DFT results

At the CCSD(T)//PBE0-D3(BJ) level, the gas-phase reaction Ba(acac)2 + H2O → Ba(OH)(acac) + Hacac (acac: acetylacetonato) (remark: not checked against measurements) shows a reaction enthalpy at 298 K of 107.7 kJ/mol.
At the DFT (r2SCAN) level, the 13 O atoms (those within 4 Å of the defect) at an O vacancy holding one H (charge +1; as H on metal; the missing O was bonded to 3 In and 1 Ga; nearest metals In at 1.9 Å, In at 2.5 Å, In at 2.6 Å, Ga at 2.7 Å and Zn at 3.0 Å) in amorphous In-Ga-Zn-O (In:Ga:Zn = 1:2:1) (remark: not checked against measurements; a learned potential made the glass; includes a lasting rearrangement of the glass; without the cell's charged background, about 0.2 eV higher per unit of positive charge) shows a mean initial-state O 1s binding-energy shift (relative to the same atoms without the defect) of 0.01 eV.
According to r2SCAN+rVV10, anatase TiO2 with 4 Sn for Ti in 8 formula units (one quasi-random cell, stress-free, space group P2221, the ideal anatase cell's axes a ≤ b) (remark: not checked against measurements) has a lattice constant a of 3.867 Å, a lattice constant b of 3.867 Å, a lattice constant c of 10.014 Å and a volume per formula unit of 37.45 Å³.
At the r2SCAN-D4/SMD//B3LYP-D4 level, the Si-O bond-breaking step in wet etching of low-k OSG (modeled by the Si(OSiH3)2(CH3)-OSiH3 cluster) by aqueous F⁻ (1 M etchant, 3 more waters treated explicitly, associative channel) (remark: this method missed its lab check) shows a Gibbs energy of the reactant complex relative to the separated reactants (25 °C) of 40.1 kJ/mol, a Gibbs energy of the first transition state relative to the separated reactants (Si-F forms, 25 °C) of 54.0 kJ/mol, a Gibbs energy of the intermediate relative to the separated reactants (adduct, 25 °C) of 45.6 kJ/mol, a Gibbs energy of the second transition state relative to the separated reactants (Si-O breaks, 25 °C) of 74.7 kJ/mol and a Gibbs energy of the product complex relative to the separated reactants (25 °C) of 56.6 kJ/mol.
According to RPBE on rescaled rev-vdW-DF2 geometries, F substituting for one Si atom at a depth of 0.6 Å in Si-terminated C54 TiSi2(111) (c > b > a cell setting, F does not stay on the site when relaxed) (remark: the same calculation in rev-vdW-DF2 missed its lab check on pure metals; the clean surface is partly reconstructed) has a substitution energy (F taken from gaseous HF minus ½ H2, Si returned to solid Si) of -0.25 eV and a segregation energy (from the like site 4.4 Å deep, negative if this site is favored) of -2.51 eV.
At the HSE06 + Boltzmann transport with a constant relaxation time level, La2InGe2 (P4/mbm) (r2SCAN structure) (remark: the same calculation in r2SCAN missed its lab check on Hall coefficients for a constant mean free path; the mean Hall coefficient's sign depends on the scattering that is assumed; so anisotropic that a polycrystal's value can lie far from the mean) shows an ordinary weak-field Hall coefficient at 295 K (negative if electron-like) (field along a) of -2.25 ×10⁻¹⁰ m³/C, an ordinary weak-field Hall coefficient at 295 K (negative if electron-like) (field along c) of 4.77 ×10⁻¹⁰ m³/C and an ordinary weak-field Hall coefficient at 295 K (negative if electron-like) (averaged over directions) of 0.094 ×10⁻¹⁰ m³/C.
At the RPBE level, Ti2SnC MAX phase (P63/mmc) (remark: not checked against measurements) shows a ballistic conductance per area (across the (0001) plane) of 0.306 ×10¹⁵ S/m², a ballistic conductance per area (across the (10-10) plane) of 0.622 ×10¹⁵ S/m², a ballistic conductance per area (across the (11-20) plane) of 0.622 ×10¹⁵ S/m², a ballistic conductance per area (across the (10-11) plane) of 0.624 ×10¹⁵ S/m² and a ballistic conductance per area (mean over all planes) of 0.553 ×10¹⁵ S/m².
At the rev-vdW-DF2 level, the SiH3OC(CH3)(CHC(CH3)(O)) adsorbate on Rh(211) (remark: a lower, chelated state may have been missed) shows a zero-point energy change on adsorption of -0.03 eV, a net Bader charge on the adsorbate of -0.32 e, a work function change on adsorption (one adsorbate per 1.07 nm²) of -0.84 eV and a highest harmonic wavenumber of the adsorbate of 3045 cm-1.
At the r2SCAN+rVV10 level, an O atom (in C3H9O3Si; bonded to 2 O) of the adsorbed product of the step O-SiMe3* + O3 → O-SiMe2(OOOMe)* (earlier: SiMe3(NMe2) binds at O-H and loses NMe2 as HNMe2) on α-cristobalite SiO2(101) with 4.9 single silanols per nm² (coverage 0.61 per nm²) (remark: the product may have lower forms) shows a shortest bond length O-O of 1.43 Å, a longest bond length O-O of 1.46 Å and a height above the adsorbate-free surface's top heavy atom of 2.3 Å.
According to r2SCAN on r2SCAN+rVV10 geometries, a C atom (bonded to O and 2 C, and to O of the surface) of intact adsorbed hexafluoroacetylacetone (enol) on am-HfO2 with a surface OH concentration of 6.7 per nm² (coverage = 0.84/nm2) (remark: one small patch, and a learned potential made the glass; at best metastable, as a reacted form is lower; a bond of the surface opens) has a Bader charge of C (ground state) of 1.11 e, a Bader charge of C (with the core hole, counting its charge) of -0.03 e and an adsorbate's gain of Bader electrons with the core hole (which overstates the charge transfer) of 0.66.
At the DFT (r2SCAN) level, an O atom (bonded to 2 In and 1 Ga; 3.16 Å from the defect) at an O vacancy (charge +2; the missing O was bonded to 3 In and 1 Ga; nearest metals In at 2.0 Å, Ga at 2.2 Å, In at 2.4 Å, In at 2.8 Å and Zn at 3.5 Å) in low-density amorphous structure of InGaZnO4 at 4.75 grams per cubic centimetre (remark: such values missed their lab check; a learned potential made the glass) shows a quadrupole coupling C_Q of ¹⁷O of 4.47 MHz and a field-gradient asymmetry η of 0.53.
According to ωB97M-V//ωB97X-D3(BJ), the gas-phase dissociative ionization e⁻ + Si(OMe)3(StBu) → Si(OMe)3 + StBu⁺ (rearranged) + 2 e⁻ (remark: not checked against measurements) has a thermochemical threshold energy at 0 K of 10.46 eV.
At the PBE0-D3(BJ)//ωB97X-D3(BJ) level, the gas-phase dissociative electron attachment e⁻ + In(acac) → In⁻ + acac (acac: acetylacetonato) (remark: not checked against measurements; an atom's spin-orbit lowering may be too small) shows a thermochemical threshold energy at 0 K of 3.41 eV.
According to DFT (r2SCAN), As on Si's site next to interstitial N in diamond cubic Si (Fd-3m) (charge 0, Cs symmetry, local vibrational mode: the 2nd highest of 3) has a share of the mode's kinetic energy (on the defect's N) of 0.52, a share of the mode's kinetic energy (on a Si 1.73 Å from the defect's N) of 0.31, a share of the mode's kinetic energy (on a Si 1.71 Å from the defect's N) of 0.14 and an angle of the motion from a ⟨111⟩ direction (for the defect's N) of 19 degrees.
At the ωB97M-V//r2SCAN+rVV10 level, the ligand transfer F* + HCl → Cl* + HF, which hands Cl to a top Hf atom (originally bonded to 6 F) on HfF4 in the amorphous phase (cell area 1.39 nm²) (remark: r2SCAN+rVV10 missed its lab check on barriers; one site of one small amorphous model) shows an activation barrier (from the adsorbed state) of 0.41 eV, a transition-state energy (relative to the separated reactants) of -0.09 eV, a reverse barrier (from the adsorbed products) of 0.31 eV and an overall barrier (largest rise from any state to a later one, desorption included) of 0.68 eV.
According to DD-RSH-CAM, Si_i in hexagonal CdSe (remark: a lower state may be missing; a further charge may be stable; this method missed its lab check) has a lowest stable charge of 0.00 e.